First-principles data

Within DFT-r2SCAN, RaGe(BO3)2 (R-3) is found to have a pressure coefficient of the highest zone-center phonon frequency of 6.77 cm⁻¹ per GPa, a Grüneisen constant of the highest-wavenumber vibration at the Brillouin zone centre of 0.58, a dω/dP of the highest-frequency Raman mode of 6.79 cm⁻¹ per GPa, a lowest mode Grüneisen parameter among Γ-point phonons above 50 cm⁻¹ of -1.14, a hydrostatic bulk modulus of 106 GPa and an ω_max(Γ) without LO-TO splitting of 1235 cm⁻¹.
LuScS2 (R-3m) was studied in DFT-r2SCAN, where its cell volume per atom equals 19 Å³ per atom.
SnSb (P-3m1) was studied in HSE06 with spin-orbit coupling, where its bandgap calculated using HSE06 with SOC equals 0.00 eV and its topologically nontrivial band gap calculated with HSE06 equals 0.00 eV.
Within DFT-r2SCAN, LiRaH3 (Pm-3m) is found to have a magnetic moment of 0.0 μB per atom.
Within a calculation of effective masses (r2SCAN on HSE06's structure, without spin-orbit coupling), Na4LiAlS4 (I222) is found to have a magnitude of the exchange splitting of the valence band edge of 0.00 eV.
Within DFT-r2SCAN, MnCu2P2 (P-3m1) is found to have a crystallographic density Dx of 5.64 g/cm^3, an energy relative to competing phases of 67 meV atom⁻¹, an E_coh of 3.79 eV/atom and a total density of states (TDOS) at EF of 0.33 per eV per atom.
DyScOS2 (P4/nmm) was studied in DFT-r2SCAN, where its crystallographic density Dx equals 5.12 g/cm^3 and its energy relative to competing phases equals 94 meV atom⁻¹.
Within r2SCAN+rVV10, HgCrF8 (P-1) is found to have a crystallographic density Dx of 5.15 g/cm^3, an energy relative to competing phases of 69 meV atom⁻¹ and an E_coh of 3.11 eV/atom.
TlGeIBr2 (Cm) was studied in DFT-HSE06, where its calculated minimum vertical gap between the valence and conduction bands equals 1.09 eV.
Within linear response in PBEsol, LaH (Fm-3m) is found to have an electron-phonon coupling strength of 0.26.
Within HSE06 with spin-orbit coupling, BiInTeSe2 (P3m1) is found to have a uniaxial spin fraction at the CB edge (HSE06) of 60 %, a HSE06 spin splitting at the conduction band minimum of 43 meV, a HSE06+SOC band gap of 0.28 eV, a fraction of the valence-band-edge spin texture along a single axis (HSE06) of 50 %, a HSE06 spin splitting at the valence band maximum of 131 meV and an αR (CBM, HSE06) of 0.80 eV Å.
Within DFT-r2SCAN, HBO2 (Pna21) is found to have a ΔHf of -1.9 eV/atom. In the lab, HBO2 (phase not stated) shows a formation enthalpy of -789 kJ/mol (298 K).
Within DFT-r2SCAN, Rh3Ge (Pm-3m) is found to have a crystallographic density Dx of 11.44 g/cm^3, an energy relative to competing phases of 148 meV atom⁻¹, an E_coh of 5.25 eV/atom and a total density of states (TDOS) at EF of 1.18 per eV per atom.
Hg2SiO4 (Fddd) was studied in an optimally tuned hybrid with spin-orbit coupling, where its calculated band gap Eg equals 3.7 eV.
KH2F3 (Immm) was studied in DFT-r2SCAN, where its ε_inf equals 1.65, its lowest Γ-point optical vibrational wavenumber equals 9 cm⁻¹, its highest Γ-point phonon frequency including LO–TO splitting equals 2775 cm⁻¹ and its mean polar phonon frequency equals 9 cm⁻¹.
Li2LaGeN2 (P21/m) was studied in r2SCAN+rVV10, where its crystallographic density Dx equals 4.87 g/cm^3, its E_coh equals 4.35 eV/atom and its total density of states (TDOS) at EF equals 0.08 per eV per atom.